Calculated properties

According to optB86b-vdW, ZrSnS₂Se₂ in P2/m, monoclinic has a DOS near EF (about ±0.2 eV) of 0.204 states/eV per atom.
According to DFT-PBE, antiperovskite Sc₃BIn has a minimum optical phonon frequency ω_min at the Γ point (imaginary modes negative) of 114.7 cm⁻¹.
According to GW (G0W0@PBE), HgAs₂O₆ in P-31m, trigonal has a computed minimum direct band gap of 2.963 eV.
At the TPSS level, In₆Ga₂Te₇S in Amm2, orthorhombic (at 3 gigapascals) shows a computed band gap of 0.00 eV.